HSE06 run on low quartz (SiO₂), Sn–H complex (Sn_Si–Hᵢ), lowest-energy structure taken separately for each charge (remark: depends on the cell's size; not checked against measurements) finished: lowest principal value of the elastic dipole (positive if it expands the crystal) (charge -1, Fermi level at the valence band top) = 5.1 eV, middle principal value of the elastic dipole (positive if it expands the crystal) (charge -1, Fermi level at the valence band top) = 7.6 eV, highest principal value of the elastic dipole (positive if it expands the crystal) (charge -1, Fermi level at the valence band top) = 15.7 eV
DD-r2SCAN run on wurtzite ZnO (space group P6₃mc), Au atom occupying a Zn lattice site (Au_Zn), lowest-energy structure taken separately for each charge (remark: not checked against measurements) finished: lowest principal value of the elastic dipole (positive if it expands the crystal) (charge -1, Fermi level at the valence band top) = 7.5 eV, middle principal value of the elastic dipole (positive if it expands the crystal) (charge -1, Fermi level at the valence band top) = 8.3 eV, highest principal value of the elastic dipole (positive if it expands the crystal) (charge -1, Fermi level at the valence band top) = 9.6 eV
DD-r2SCAN run on cubic GaAs, Pd atom occupying a Ga lattice site (Pd_Ga), lowest-energy structure taken separately for each charge (remark: the spin is unsure) finished: lowest principal value of the elastic dipole (positive if it expands the crystal) (charge +1, Fermi level at the valence band top) = -3.1 eV, middle principal value of the elastic dipole (positive if it expands the crystal) (charge +1, Fermi level at the valence band top) = 1.8 eV, highest principal value of the elastic dipole (positive if it expands the crystal) (charge +1, Fermi level at the valence band top) = 1.8 eV
r2SCAN run on monoclinic ZrO₂, Al–Cl complex (Al_Zr–Cl_O), lowest-energy structure taken separately for each charge (remark: not checked against measurements) finished: lowest principal value of the elastic dipole (positive if it expands the crystal) (charge 0) = -5.2 eV, middle principal value of the elastic dipole (positive if it expands the crystal) (charge 0) = 6.4 eV, highest principal value of the elastic dipole (positive if it expands the crystal) (charge 0) = 14.0 eV
r2SCAN run on c-BN, Si–vacancy complex (Si_B–V_N), lowest-energy structure taken separately for each charge (remark: not checked against measurements) finished: lowest principal value of the elastic dipole (positive if it expands the crystal) (charge +1, Fermi level at the valence band top) = -6.7 eV, middle principal value of the elastic dipole (positive if it expands the crystal) (charge +1, Fermi level at the valence band top) = 15.1 eV, highest principal value of the elastic dipole (positive if it expands the crystal) (charge +1, Fermi level at the valence band top) = 19.5 eV
DD-r2SCAN run on rutile SnO₂ (space group P4₂/mnm), Zr atom occupying a Sn lattice site (Zr_Sn), lowest-energy structure taken separately for each charge (remark: not checked against measurements) finished: lowest principal value of the elastic dipole (positive if it expands the crystal) (charge 0) = 3.0 eV, middle principal value of the elastic dipole (positive if it expands the crystal) (charge 0) = 4.8 eV, highest principal value of the elastic dipole (positive if it expands the crystal) (charge 0) = 5.1 eV
r2SCAN run on 4H-SiC, Mg–N complex (Mg_Si–N_C), lowest-energy structure taken separately for each charge (remark: not checked against measurements) finished: lowest principal value of the elastic dipole (positive if it expands the crystal) (charge +1, Fermi level at the valence band top) = -0.8 eV, middle principal value of the elastic dipole (positive if it expands the crystal) (charge +1, Fermi level at the valence band top) = 5.3 eV, highest principal value of the elastic dipole (positive if it expands the crystal) (charge +1, Fermi level at the valence band top) = 13.7 eV
HSE06 run on MgO (space group Fm3̄m), Ga–H complex (Ga_Mg–Hᵢ), lowest-energy structure taken separately for each charge (remark: not checked against measurements) finished: lowest principal value of the elastic dipole (positive if it expands the crystal) (charge 0) = 7.9 eV, middle principal value of the elastic dipole (positive if it expands the crystal) (charge 0) = 14.5 eV, highest principal value of the elastic dipole (positive if it expands the crystal) (charge 0) = 14.5 eV